{"compound": "Hf1 O4 Sn1", "space_group": "Cmmm", "method": "AM05", "effective mass of electrons [m_0]": 0.31}
{"compound": "anatase (TiO2)", "system": "+1% biaxial strain in the (110) plane", "method": "RPBE", "effective mass of electrons [m_0]": 0.63, "observed": "unstrained TiO2 (anatase, I41/amd): electron mass 1 m_e (smallest effective mass, slightly oxygen-deficient)"}
{"compound": "Ge1 O8 Pb1 Si1 Sn1", "space_group": "Imm2", "method": "r²SCAN", "effective mass of electrons [m_0]": 0.21}
{"compound": "CaH2O2", "space_group": "P-3m1", "method": "revTPSS", "effective mass of electrons [m_0]": 0.47}
{"compound": "sinoite (Si2N2O)", "system": "+1% uniaxial strain along [001]", "method": "GGA-PBEsol", "effective mass of electrons [m_0]": 0.46}
{"compound": "ordered Sn0.25Ge0.25Si0.5O2", "space_group": "Pmmm", "method": "r²SCAN", "effective mass of electrons [m_0]": 0.31}
{"compound": "Fe1 La1 O3", "space_group": "P3m1", "system": "on the lattice of LaScO3", "method": "GGA-PBEsol", "remark": "doubtful", "effective mass of electrons [m_0]": 2.62}
{"compound": "ordered In0.4Al0.6P0.4As0.6", "space_group": "R3m", "method": "optB88-vdW", "effective mass of electrons [m_0]": 0.07}
{"compound": "ordered W0.5Mo0.5S2", "space_group": "Pmma", "system": "at 2 GPa", "method": "PBE+D3(BJ)", "effective mass of electrons [m_0]": 0.57}
{"compound": "Os1 Sb1 Se1", "space_group": "P21/c", "system": "+2.4% biaxial strain in the (001) plane, other dimensions held", "method": "GGA-PBEsol", "remark": "doubtful", "effective mass of electrons [m_0]": 0.61}
{"compound": "In3 N5 Y2", "space_group": "I4/mmm", "method": "rSCAN", "effective mass of electrons [m_0]": 0.16}
{"compound": "c-HfO2", "method": "r²SCAN", "effective mass of electrons [m_0]": 0.85}